Crystal  Method  Remark  Result
Pt₆Si₅ (001) (P2₁/m)/boron subarsenide (011̄2) (R3̄m) interface  r2SCAN+rVV10  this method failed a lab check: work of separation  work of separation (WoS) 3.41 J m⁻²
antimony trisulfide (100) (Pnma)/silver indium selenide (101) (I4̄2d) interface  r2SCAN+rVV10  -  work of separation (WoS) 0.234 J m⁻²; shortest nearest-neighbour distance across the interface 2.65 Å; dipole-induced potential shift at the interface -0.446 eV
titanium diselenide (0001) (P3̄m1)/BaNb₄O₆ (001) (P4/mmm) interface  r2SCAN+rVV10  -  work of separation (WoS) 1.18 J m⁻²; shortest nearest-neighbour distance across the interface 3.26 Å; interfacial contact potential 4.29 eV
Ba₂ZnN₂ (110) (I4/mmm)/copper gallium diselenide (101) (I4̄2d) interface  r2SCAN+rVV10  -  work of separation (WoS) 1.40 J m⁻²; shortest nearest-neighbour distance across the interface 1.90 Å; dipole-induced potential shift at the interface -3.01 eV